DFT results

Al substituting for Co at the coincidence interface of Si-terminated CoSi2(111) with N-terminated WC-type TaN(0001) (solute substitution for Co at a distance of 1.1 Å from the interface plane, one solute per 0.86 nm², 7:12 surface-cell coincidence, 10.9° rotation, strain on TaN -2.2% and -2.2%) was studied in r²SCAN (remark: not checked against measurements; an idealized interface, with no sites tried inside the TaN; a lower structure may exist; the clean interface may be only metastable), where its impurity segregation energy with respect to a substitutional lattice site in bulk CoSi2 (negative if bound) equals -1.83 eV.